First-principles data

We ran LDA on Li2TeO3 (space group C2/c) and found that its electron effective mass is 1.74 m_e.